Crystal, Space group, System, Theory, Remark, Minimum Li–Se interatomic distance in charge state +3 [Å], "Li displacement from the ideal lattice site, charge state +3 [Å]", Minimum Li–Se interatomic distance in charge state +1 [Å], "Li displacement from the ideal lattice site, charge state +1 [Å]", Minimum Li–Se interatomic distance in charge state 0 [Å], "Li displacement from the ideal lattice site, charge state 0 [Å]"
cristobalite-like germanium diselenide, "I4̄2d, no. 122", Li substitutional on Ge (Li_{Ge}), DD-RSH-CAM, this charge state isn't settled, 2.58, 2.54, 2.54, 2.14, 2.49, 2.09